Au6Ag2Zn3 [#12]
functional: r2SCAN+SOC
remark: doubtful: it includes the strain energy of another functional's geometry
heat of formation: -0.14 eV per atom

Hf3C2Si [#194]
functional: DFT-HSE06
heat of formation: -0.95 eV per atom

PtRh3Ni2Al6 [#107]
functional: r2SCAN+rVV10
heat of formation: -0.95 eV per atom

La4Zn3Ga [#166]
functional: DFT (LDA)
remark: doubtful: it includes the strain energy of another functional's geometry
heat of formation: -0.33 eV per atom

palladium tetrafluoride [#64]
functional: DFT (LDA)
remark: doubtful: it includes the strain energy of another functional's geometry
heat of formation: -1.27 eV per atom

La2Y4Sn3N2 [I-4m2]
functional: DFT-PBEsol
heat of formation: -1.07 eV per atom

RbCdSbBr2Cl4 [#5]
functional: DFT (LDA)
remark: doubtful: it includes the strain energy of another functional's geometry
heat of formation: -1.31 eV per atom

SrPbSn2O6 [#121]
functional: DFT-r2SCAN
heat of formation: -2.06 eV per atom

Au6InSn3 [#36]
functional: PET-OMat-S (machine-learned potential)
heat of formation: -0.12 eV per atom

Heusler ScPd2Al
functional: DFT-r2SCAN
heat of formation: -0.98 eV per atom

Ir4CoAl5 [#123]
functional: PET-OMat-S (machine-learned potential)
heat of formation: -0.89 eV per atom

Nb2RuAl3 [#194]
functional: DFT-r2SCAN
heat of formation: -0.54 eV per atom